Cd1 S2 Zn1 in P3m1, biaxially strained by -2% in the (0001) plane / GGA-PBEsol / electron band mass: 0.14 mₑ
C26H12Br4GaS14 in P21/m / rVV10 / calculated bandgap: 0.0 eV
S1 Ta1 Te3 Zr1 in P3m1 / r²SCAN+D3(BJ) / lattice constant a: 3.733 Å / c: 13.23 Å / calculated density: 7.144 g/cm³ / average nearest-neighbor distance: 2.740 Å
Pt3Te2 in R32 / WC (remark: doubtful: it includes the strain energy of another functional's geometry) / E_form: -0.2 eV/atom
Al3 Fe2 Ru1 in P4/mmm / HLE17 / net magnetic moment μ: 0.7 μB per atom
Ca4 Hg1 Se5 in R-3m / LDA (remark: doubtful: it includes the strain energy of another functional's geometry) / E_form: -1.8 eV/atom
Nb3 Ni1 V5 in Imm2 / r²SCAN / volume: 15 A^3/atom
Ba1 Mg2 P2 in I4/mmm / GGA-PBEsol / hole effective mass (harmonic mean over directions): 0.493 mₑ